Computed values

[SCAN0] ordered Sn0.5Ge0.5Te0.125S0.125Se0.75 [No. 6] (remark: doubtful: it includes the strain energy of another functional's geometry): energy of mixing from Sn2Ge2SSe3 and Sn2Ge2TeSe3 in the R3m structure = 12.56 meV/atom